Simulation summary

Br₄Cs₂Pb (C2/m, monoclinic), biaxially strained by +1% in the (010) plane
functional: PBEsol
remark: without LO-TO splitting
highest phonon wavenumber at q = 0 (without LO–TO splitting): 123 1/cm

silyl bromide (Cmc2₁, orthorhombic), under an applied pressure of 2 GPa
functional: LDA
remark: without LO-TO splitting
highest phonon wavenumber at q = 0 (without LO–TO splitting): 2214 1/cm

In5GaAsPSb4 (Cm)
functional: r2SCAN
remark: without LO-TO splitting
highest phonon wavenumber at q = 0 (without LO–TO splitting): 294 1/cm

Pb2ZnSnSe4 (P2/m)
functional: MACE-MPA-0 (machine-learned potential)
remark: without LO-TO splitting
highest phonon wavenumber at q = 0 (without LO–TO splitting): 152 1/cm

AlGa₃Se₄Te₂ (Cm, monoclinic)
functional: PBEsol
remark: without LO-TO splitting
highest phonon wavenumber at q = 0 (without LO–TO splitting): 385 1/cm

AuBa₂In₃ (Cm, monoclinic), biaxially strained by -1.5% in the (001) plane
functional: CHGNet 0.3.0 (machine-learned potential)
remark: without LO-TO splitting
highest phonon wavenumber at q = 0 (without LO–TO splitting): 79 1/cm

BaIrO₆Pd (P312, trigonal), biaxially strained by -0.8% in the (0001) plane
functional: r2SCAN
remark: without LO-TO splitting
highest phonon wavenumber at q = 0 (without LO–TO splitting): 697 1/cm

monoclinic indium germanate, (001) biaxial strain, ε_∥ = +1.5%, ε_⊥ = 0
functional: r2SCAN
remark: without LO-TO splitting
highest phonon wavenumber at q = 0 (without LO–TO splitting): 996 1/cm